At the PBE+U level, the (0001) face of 1T-Li2MnO2 (15.7 Å film) (remark: doubtful: it includes the strain energy of another functional's geometry) shows a surface energy of 0.42 J/m2.